Calculated properties

When the vacancy–sulfur complex (VIn–SP) in zinc-blende InP (ground-state configuration in each charge state) is calculated with DD-r2SCAN, the lowest principal value of the elastic dipole (positive if it expands the crystal) (charge -2, Fermi level at the valence band top) is -8.5 eV, the middle principal value of the elastic dipole (positive if it expands the crystal) (charge -2, Fermi level at the valence band top) is -8.5 eV and the highest principal value of the elastic dipole (positive if it expands the crystal) (charge -2, Fermi level at the valence band top) is -7.3 eV.
When the vacancy–titanium complex (VGa–TiGa) in β-Ga2O3 [No. 12] (ground-state configuration in each charge state) is calculated with HSE06 (remark: the supercell may bias an open shell's anisotropy; not checked against measurements), the lowest principal value of the elastic dipole (positive if it expands the crystal) (charge 0) is -11.4 eV, the middle principal value of the elastic dipole (positive if it expands the crystal) (charge 0) is -4.0 eV and the highest principal value of the elastic dipole (positive if it expands the crystal) (charge 0) is 4.7 eV.
When the germanium–iron complex (GeGa–FeGa) in wurtzite GaN (ground-state configuration in each charge state) is calculated with r2SCAN (remark: not checked against measurements), the lowest principal value of the elastic dipole (positive if it expands the crystal) (charge 0) is 1.1 eV, the middle principal value of the elastic dipole (positive if it expands the crystal) (charge 0) is 2.1 eV and the highest principal value of the elastic dipole (positive if it expands the crystal) (charge 0) is 3.4 eV.
When the zinc–nitrogen complex (ZnGa–NP) in zinc-blende GaP [No. 216] (ground-state configuration in each charge state) is calculated with HSE06 (remark: not checked against measurements), the lowest principal value of the elastic dipole (positive if it expands the crystal) (charge -1, Fermi level at the valence band top) is -12.6 eV, the middle principal value of the elastic dipole (positive if it expands the crystal) (charge -1, Fermi level at the valence band top) is -12.6 eV and the highest principal value of the elastic dipole (positive if it expands the crystal) (charge -1, Fermi level at the valence band top) is -11.4 eV.
We ran HSEsol on the lithium–aluminum complex (LiMg–AlMg) in periclase (MgO) (ground-state configuration in each charge state) (remark: not checked against measurements) and found that its lowest principal value of the elastic dipole (positive if it expands the crystal) (charge 0) is -5.9 eV, its middle principal value of the elastic dipole (positive if it expands the crystal) (charge 0) is -4.8 eV and its highest principal value of the elastic dipole (positive if it expands the crystal) (charge 0) is -4.7 eV.
We ran r2SCAN on the hydrogen–hafnium complex (H_i–Hf_Al) in θ-Al2O3 (ground-state configuration in each charge state) (remark: not checked against measurements) and found that its lowest principal value of the elastic dipole (positive if it expands the crystal) (charge 0) is 12.8 eV, its middle principal value of the elastic dipole (positive if it expands the crystal) (charge 0) is 18.8 eV and its highest principal value of the elastic dipole (positive if it expands the crystal) (charge 0) is 19.8 eV.
We ran r2SCAN on substitutional platinum on the gallium site (PtGa) in zinc-blende GaAs [No. 216] (ground-state configuration in each charge state) (remark: the spin is unsure) and found that its lowest principal value of the elastic dipole (positive if it expands the crystal) (charge +1, Fermi level at the valence band top) is -3.2 eV, its middle principal value of the elastic dipole (positive if it expands the crystal) (charge +1, Fermi level at the valence band top) is -3.2 eV and its highest principal value of the elastic dipole (positive if it expands the crystal) (charge +1, Fermi level at the valence band top) is 6.1 eV.
We ran r2SCAN on the vacancy–lanthanum complex (VO–LaZr) in monoclinic ZrO2 (ground-state configuration in each charge state) (remark: not checked against measurements) and found that its lowest principal value of the elastic dipole (positive if it expands the crystal) (charge +1, Fermi level at the valence band top) is 4.6 eV, its middle principal value of the elastic dipole (positive if it expands the crystal) (charge +1, Fermi level at the valence band top) is 11.7 eV and its highest principal value of the elastic dipole (positive if it expands the crystal) (charge +1, Fermi level at the valence band top) is 15.0 eV.
We ran HSE06 on the nitrogen–magnesium complex (NO–MgAl) in rhombohedral LaAlO3 [No. 167] (ground-state configuration in each charge state) (remark: rough, as the host's stress is far from linear; not checked against measurements) and found that its lowest principal value of the elastic dipole (positive if it expands the crystal) (charge +2, Fermi level at the valence band top) is 13.6 eV, its middle principal value of the elastic dipole (positive if it expands the crystal) (charge +2, Fermi level at the valence band top) is 17.9 eV and its highest principal value of the elastic dipole (positive if it expands the crystal) (charge +2, Fermi level at the valence band top) is 35.8 eV.
We ran HSE06 on the magnesium–aluminum complex (MgSi–AlSi) in alpha-quartz SiO2 (ground-state configuration in each charge state) (remark: the pair may not be bound; the supercell may bias an open shell's anisotropy; not checked against measurements) and found that its lowest principal value of the elastic dipole (positive if it expands the crystal) (charge -2, Fermi level at the valence band top) is 1.8 eV, its middle principal value of the elastic dipole (positive if it expands the crystal) (charge -2, Fermi level at the valence band top) is 4.0 eV and its highest principal value of the elastic dipole (positive if it expands the crystal) (charge -2, Fermi level at the valence band top) is 9.0 eV.
When Zn on Al's site next to Zn on Al's site in wurtzite AlN [P63mc] (in its lowest form at each charge) is calculated with r2SCAN (remark: the spin is unsure; not checked against measurements), the lowest principal value of the elastic dipole (positive if it expands the crystal) (charge +1, Fermi level at the valence band top) is 4.4 eV, the middle principal value of the elastic dipole (positive if it expands the crystal) (charge +1, Fermi level at the valence band top) is 9.4 eV and the highest principal value of the elastic dipole (positive if it expands the crystal) (charge +1, Fermi level at the valence band top) is 12.2 eV.
We ran DD-r2SCAN on hafnium at a substitutional site (HfC) in diamond (C) (ground-state configuration in each charge state) and found that its lowest principal value of the elastic dipole (positive if it expands the crystal) (charge 0) is 21.8 eV, its middle principal value of the elastic dipole (positive if it expands the crystal) (charge 0) is 58.7 eV and its highest principal value of the elastic dipole (positive if it expands the crystal) (charge 0) is 58.7 eV.